Crystal	Space group	Method	Result
La2Au2Bi	P4/mbm	r2SCAN+rVV10	EFG asymmetry parameter η at the La site 0.24; Vzz at the Au nucleus -11.6 ×10²¹ V/m²; EFG asymmetry parameter η at the Au site 0.93
TiFeAl2	F-43m	r2SCAN	vibrational contribution to the entropy at 50 K 4.0 J/(mol K)